First-principles data

| crystal | symmetry | theory | result |
|---|---|---|---|
| Zr4TeSe3 | Pmm2 | DFT (PBEsol) | mass density 7.469 g/cm^3; average nearest-neighbor distance ⟨dNN⟩ 2.732 Å; a-axis length 3.535 Å; lattice parameter b 7.500 Å; cell length c 6.117 Å; mean nearest-neighbour (NN) distance of tellurium for a coordination number of 6 2.848 Å |
| Cs3KNiO4 | Cm | HSE06 hybrid DFT | mass density 4.474 g/cm^3; average nearest-neighbor distance ⟨dNN⟩ 2.269 Å; a-axis length 10.37 Å; lattice parameter b 6.514 Å; cell length c 6.812 Å; ∠(a, c) of the conventional cell 115.3 degrees |